First-principles data

Formula; Symmetry; Case; Functional; Result
Y₄Ti₃O₁₂; R3̄; -; MACE-MPA-0 (machine-learned potential); formation energy -3.47 eV per atom
C₁₄H₄S₁₂; P2₁; -0.8% [100] uniaxial strain; HSE06+D3; computed smallest direct gap 2.191 eV
Fe₃In; Pm3̄n; in the Fe₃Cd lattice; v2-sregTM; magnetic moment 1.84 μB per atom
ordered CrSCl₀.₅I₀.₅; Pmm2; -; rev-vdW-DF2; formation energy -0.87 eV per atom
MgRu₂P; Cmcm; -; r²SCAN; formation energy -0.51 eV per atom
AgAu₂InBi₂; P4̄m2; -; LDA; density of states within about 0.2 eV of the Fermi level 0.402 states/eV per atom
Hf₃Nb₂N₅; C2/m; -; PET-OMAD-S (machine-learned potential); lowest optical phonon at the zone centre (negative if imaginary) 73.80 cm⁻¹
RbAg₂TlSe₂; P3̄m1; -; GAM; "elastic constant C33 27.19 GPa; elastic constant C44 8.91 GPa; Poisson's ratio (Hill average) 0.284; longitudinal speed of sound in a polycrystal 2.597 km/s; transverse speed of sound in a polycrystal 1.425 km/s; elastic Debye temperature 149.4 K"